[rev-vdW-DF2] adsorbed Ta(CH3)3Cl2 on ε-TaN(10-11) (N termination) (remark: some starts fell apart, so it may be short-lived): closest Ta(ads)–N(surf) contact = 2.18 Å, shortest Ta-Ta bond length at the adsorbate/surface interface = 2.94 Å, closest C(ads)–Ta(surf) contact = 2.34 Å, closest H(ads)–Ta(surf) contact = 2.12 Å, closest Cl(ads)–Ta(surf) contact = 2.43 Å, largest Ta-C bond length inside the adsorbate = 2.30 Å